| crystal | system | method | remark | r(Ga-C) [angstrom] | adsorbate–surface Ga–Br bond length [angstrom] | vertical position with respect to the top non-H surface atom prior to adsorption [angstrom] |
|---|---|---|---|---|---|---|
| Si(100)-(2×1), with one Br on each dimer atom | Ga atom (in C2H6Ga; bonded to 2 C, and to Br of the surface) of reacted GaMe3 (split into C2H6BrGa (with Br from the slab, with no bond to the surface) and CH3 (on Si)), coverage 0.85 per nm² | r2SCAN+rVV10 | other products may be lower | 1.94 | 2.33 | 2.8 |